crystal	symmetry	case	functional	result
CaPd2Ga2(111) surface	P4/nmm, #129	-	DFT (r2SCAN)	surface energy γ 1.1 J/m2
Mg2IrGa	P63/mmc, #194	-	DFT (r2SCAN)	computed band gap 0.0 eV
Ba3Ni2Cr(P2O7)3	P-1, #2	-	r²SCAN+U	ρ_calc 4.24 g/cm3; ΔE vs. competing phases 15 meV atom⁻¹
KMnS2	I-4m2, #119	-	DFT (r2SCAN)	ΔH_f -1.1 eV per atom
Sc2AsS	R-3m	(10-14) surface, slab: large	learned potential, on a structure that it relaxed and DFT didn't	machine-learning force field (MLFF) adsorption energy ΔE_ads of O at a geometry relaxed only with the MLFF -0.65 eV
Li3Co2Fe3O8	Im-3m, #229	-	r²SCAN+U	maximum local moment m_max 3.95 μ_B; magnetization 0.00 T
Ca5In2Te6	R-3m, #166	-	DFT (r2SCAN)	ΔH_f -1.5 eV per atom
YCl3	P63/mmc, #194	-	r²SCAN+D4	net spin moment 0.0 μB/atom